Formula; Symmetry; System; Method; Remark; ΔHf [eV per atom]; experimental value
Co3K2O6Pd; C2/m; -; PBE+U; -; -1.3; -
AlGaN3Y; Imm2; -; PBEsol; doubtful: it includes the strain energy of another functional's geometry; -1.2; -
ordered Si0.5Ge0.5; Imm2; -; PBEsol; -; 0.0; -
Ga2InO6Sc; P-3m1; -; LDA; doubtful: it includes the strain energy of another functional's geometry; -2.5; -
NbO5Ta; C2/m; C2/m-ordered, unlike-pair fraction 0%; r2SCAN; -; -2.9; -
AlBN2; Cm; -; PET-OMAD-S (machine-learned potential); doubtful: it includes the strain energy of another functional's geometry; -1.0; -
SiO2; P6222; -; PBE+D3(BJ); doubtful: it includes the strain energy of another functional's geometry; -2.7; SiO2 (α quartz, P3121): formation enthalpy = -911 kJ/mol (298.15 K)
AlTi; R-3m; -; PBE; -; -0.2; AlTi (P4/mmm): formation enthalpy = -74.5 kJ/mol